First-principles data

When aqueous [FeBr(H2O)5]²⁺ (octahedral, sextet) is calculated with B3LYP-D4/C-PCM with 12 explicit outer waters, the average iron–bromine bond length is 2.463 angstrom, the average Fe–OH₂ bond length is 2.070 angstrom, the number of H-bonds donated to outer-shell waters is 10 and the count of accepted hydrogen bonds from outer-sphere water is 1.